DFT results

compound  symmetry  functional  remark  magnetic moment per atom [μB/atom]
Nb4Ta4Ti  I4/mmm, no. 139  r2SCAN+rVV10  -  0.00
CdGe2Sb4Zn  I-4, no. 82  r2SCAN+rVV10  -  0.00
matlockite-type lead fluorobromide  -  HSE06+D3  -  0.00
Cd2Sc  Cmcm, no. 63  DFT (r2SCAN)  the magnetic order is undecided  0.00
CoV5  Cmmm, no. 65  DFT (r2SCAN)  -  0.04
GaHS2  Pna2_1, no. 33  r2SCAN+rVV10  -  0.00
Li3La3In8  Immm  r2SCAN+rVV10  -  0.00
olivine-type calcium orthogermanate  -  DFT (r2SCAN)  -  0.00
Mg8Hg3ZrS12  P1  DFT (r2SCAN)  -  0.00
Ag16Al15S24ScSe8  P1, no. 1  r2SCANh  -  0.00
AlMg3Rh2  Fd-3m, no. 227  DFT (r2SCAN)  -  0.00
F2Mg3O12Ta4  R-3m, no. 166  DFT (r2SCAN)  -  0.00
CaSc2O4 (calcium scandate)  Cmcm, no. 63  HSEsol  -  0.00
Al2GeSe  P-4m2  r2SCAN+rVV10  -  0.00
LaPd2Te2  Pnma, no. 62  r2SCAN+rVV10  -  0.00
Cd4Sn2Sr  P4_2/mnm, no. 136  DFT (r2SCAN)  -  0.00
Au3Pb2  P-3m1  r2SCAN+rVV10  -  0.00
Cu8Ge7N8O8Sn  Cm, no. 8  r2SCANh  -  0.00
As2CoO6  P-31m, no. 162  r2SCAN+U+rVV10  -  0.00
MgHg3S4  I-42m  DFT (r2SCAN)  -  0.00
BaAu12  I4/mmm  DFT (r2SCAN)  -  0.00
1T-zirconium diselenide  P-3m1, no. 164  rev-vdW-DF2  -  0.00
NaTaN2  P2/c  DFT (r2SCAN)  -  0.00
MoN2Zr  Pnma, no. 62  r2SCANh  -  0.00